Simulation summary

Compound & Space group & Case & Theory & Hole eff. mass (directional harmonic avg.) [m0] \\
\hline
TaNbV2O10 & Pm & -1% uniaxial strain along [010] & revPBE & 2.692 \\